When LuPO₄ in I4₁/a, tetragonal is calculated with HSE06, the calculated E_g is 7.86 eV. In the lab, LuPO4 (I41/amd) shows a band gap of 8.27 eV (approximate value).

We ran HSE06 on GaInAu₂Se₄ in I4̄, tetragonal and found that its calculated E_g is 0.00 eV.

When SnSr₂TeSe₅ in Cmc2₁, orthorhombic is calculated with HSE06, the calculated E_g is 0.00 eV.

When Cr₅CsTe₈ in C2/m, monoclinic is calculated with HSE06, the calculated E_g is 0.00 eV.